Task: estimate the r2SCAN+U result for LiFeF4 [C2].
Answer: net spin moment 0.00 μB per atom

Q: What does r2SCAN+U give for FeNb2O6 [C2/m]?
A: The net spin moment is 0.00 μB per atom.

Q: What does r²SCAN give for Li3BaMg [C2]?
A: The net spin moment is 0.10 μB per atom.

Q: What does r2SCAN+rVV10 give for Mg4S5O18 [P-1, no. 2]?
A: The net spin moment is 0.00 μB per atom.

Task: estimate the HSEsol result for CsHgSb [P-6m2, no. 187].
Answer: net spin moment 0.00 μB per atom

Q: What does r2SCAN+U give for Al2VO4(PO4) [Amm2, no. 38]?
A: The net spin moment is 0.00 μB per atom.

Task: estimate the r2SCAN+U result for ZnFe4CrO8 [I-4m2, no. 119].
Answer: net spin moment 1.14 μB per atom

Task: estimate the r²SCAN result for LiMnF3 [P21].
Answer: net spin moment 0.50 μB per atom

Q: What does r²SCAN give for TlSbSe2 [P21/m]?
A: The net spin moment is 0.00 μB per atom.

Task: estimate the r2SCAN+rVV10 result for KAlH4P4O14 [P-1, no. 2].
Answer: net spin moment 0.00 μB per atom

Task: estimate the r2SCAN+rVV10 result for Sr3SnSe4 [Cmc2_1, no. 36].
Answer: net spin moment 0.00 μB per atom

Q: What does PBE give for La2ReO5 [I4/m]?
A: The net spin moment is 0.00 μB per atom.

Task: estimate the r2SCAN+rVV10 result for TlAsSe2 [R-3m, no. 166].
Answer: net spin moment 0.00 μB per atom

Q: What does r2SCAN+U give for MgVO3 [C2/m, no. 12] (remark: the magnetic order is undecided)?
A: The net spin moment is 0.20 μB per atom.

Task: estimate the r²SCAN result for Ni3SnB [Pm-3m].
Answer: net spin moment 0.00 μB per atom

Q: What does PBE0 give for rubidium tetrafluoroaurate(III) (RbAuF4) [P4_2/m, no. 84]?
A: The net spin moment is 0.00 μB per atom.